{"compound": "the reaction Mo(C6H6)2* → Mo(cyclo[CCHCHCHCHCH])(C6H6)* + H* on Mo(110) precovered with 1.1 C6H6 per nm²", "system": "1.75 nm² cell", "method": "harmonic transition-state theory on RPBE//rev-vdW-DF2", "remark": "may be too fast, as any rise to the separated fragments isn't counted; the reactant is unbound in this method, so this means little", "log10 of the forward rate constant in s⁻¹ (200 °C)": 5.6, "log10 of the forward rate constant in s⁻¹ (300 °C)": 6.9, "log10 of the forward rate constant in s⁻¹ (400 °C)": 7.8}
{"compound": "bond scission of adsorbed HCHO that gives HCO* and H* on tungsten (110)", "method": "harmonic transition-state theory on optB88-vdW//rev-vdW-DF2", "remark": "the same calculation in rev-vdW-DF2 missed its lab check on barriers", "log10 of the forward rate constant in s⁻¹ (200 °C)": 10.2, "log10 of the forward rate constant in s⁻¹ (300 °C)": 10.7, "log10 of the forward rate constant in s⁻¹ (400 °C)": 11.1, "log10 of the backward rate constant in s⁻¹ (300 °C, per site at unit coverages)": 5.0, "log10 of the reaction probability per collision from the gas (300 °C)": 0.0}